Simulation summary

Cu2HgSiSe4 (I-4, no. 82), Ge-for-Si substitution (GeSi), substituted fraction x = 1/4 by PET-MAD-S 1.6 (machine-learned potential) => ΔE_sub 0.4 eV
SrAl2Si2 (P-3m1), Pb substituting for Al, 1 in 12 by PET-OMat-S (machine-learned potential) => ΔE_sub 1.3 eV
Ta2Mo2S5Te3 (Cm, no. 8), P-for-S substitution (PS) (site 3 of 5), substituted fraction x = 1/10 by PBE+D3(BJ) => ΔE_sub 2.0 eV
V5B2Si (Fmmm, no. 69), C-for-B substitution (C_B), substituted fraction x = 1/8 by r²SCAN => ΔE_sub 0.4 eV
TiRuO4 (Cmmm, no. 65), In-for-Ti substitution (InTi), substituted fraction x = 1/4 by revTPSS (remark: doubtful: it includes the strain energy of another functional's geometry) => ΔE_sub 5.1 eV
GaAlAs2 (P3m1, no. 156), Pb-for-Al substitution (PbAl) (site 3 of 3), substituted fraction x = 1/12 by GGA-PBE (remark: doubtful: it includes the strain energy of another functional's geometry) => ΔE_sub 2.0 eV
Si7Ge6Sn (Cm, no. 8), B-for-Si substitution (BSi) (site 6 of 7), substituted fraction x = 1/21 by r²SCAN (remark: doubtful: it includes the strain energy of another functional's geometry) => ΔE_sub 0.9 eV
SnSi2Ge3 (P1, no. 1), Al-for-Sn substitution (AlSn) (site 2 of 2), substituted fraction x = 1/4 by MACE-MPA-0 (machine-learned potential) => ΔE_sub -0.2 eV
Cd2GaTaP4 (Pmm2, no. 25), Ge-for-Ga substitution (GeGa), substituted fraction x = 1/4 by MACE-MPA-0 (machine-learned potential) => ΔE_sub 0.3 eV
Ga3Al5P8 (P3m1), S substituting for P (next to 2 Al and 2 Ga), 1 in 16 by r2SCAN+D3(BJ) (remark: doubtful: it includes the strain energy of another functional's geometry) => ΔE_sub 0.4 eV
C15 ZrV2 (Fd-3m, no. 227), Ru-for-vanadium substitution (Ru_V), substituted fraction x = 1/16 by r²SCAN => ΔE_sub -2.5 eV
BaScGeH (P-6m2, no. 187), Sr-for-Ba substitution (SrBa), substituted fraction x = 1/8 by r²SCAN => ΔE_sub 0.0 eV
CZTSe (I-42m, no. 121), Ni-for-Cu substitution (NiCu), substituted fraction x = 1/8 by GGA-PBEsol => ΔE_sub 0.4 eV
MgCd2S3 (P63mc), In substituting for Cd (site 2 of 2), 1 in 12 by GGA-PBEsol (remark: doubtful: it includes the strain energy of another functional's geometry) => ΔE_sub 1.0 eV
MoPt2Si3 (Pmc21, no. 26), Zn-for-Si substitution (ZnSi) (next to 2 Mo, 4 Pt and 2 Si), substituted fraction x = 1/12 by GGA-PBEsol => ΔE_sub 1.1 eV
Ga2AlN3 (P63mc), Hg substituting for Ga (site 1 of 2), 1 in 12 by PBE+D3(BJ) (remark: doubtful: it includes the strain energy of another functional's geometry) => ΔE_sub 5.2 eV
Ge7Si5 (R3, no. 146), As-for-Si substitution (AsSi) (site 1 of 5), substituted fraction x = 1/10 by GGA-PBEsol => ΔE_sub 0.4 eV
Zr3GeO8 (Cmmm, no. 65), Sb-for-Zr substitution (SbZr) (site 1 of 2), substituted fraction x = 1/12 by GGA-PBE (remark: doubtful: it includes the strain energy of another functional's geometry) => ΔE_sub 6.6 eV
YScAl4N6 (Cm, no. 8), S-for-N substitution (SN) (next to 3 Al and 1 Sc), substituted fraction x = 1/18 by GGA-PBE => ΔE_sub 2.3 eV
Ge5Si7 (P3m1, no. 156), P-for-Si substitution (PSi) (site 4 of 7), substituted fraction x = 1/21 by r²SCAN (remark: doubtful: it includes the strain energy of another functional's geometry) => ΔE_sub 0.6 eV
aluminum phosphide (Imm2, no. 44), S-for-P substitution (SP), -1% (110) epitaxial strain, dopant fraction 1/16 by GGA-PBE (remark: doubtful: it includes the strain energy of another functional's geometry) => ΔE_sub 0.3 eV
CeCo2Si2 (I4/mmm, no. 139), Y-for-Ce substitution (YCe), substituted fraction x = 1/5 by PET-OMat-S (machine-learned potential) => ΔE_sub -0.3 eV
K4Cl3Br (R-3m), Ba substituting for K (next to 6 Cl), under +1% of biaxial strain in the (0001) plane ({111} on the underlying cubic axes), 1 in 16 by GGA-PBE (remark: doubtful: it includes the strain energy of another functional's geometry) => ΔE_sub 1.0 eV
InAlS3 (R3c, no. 161), Br-for-S substitution (BrS), substituted fraction x = 1/18 by DFT-LDA (remark: doubtful: it includes the strain energy of another functional's geometry) => ΔE_sub 0.9 eV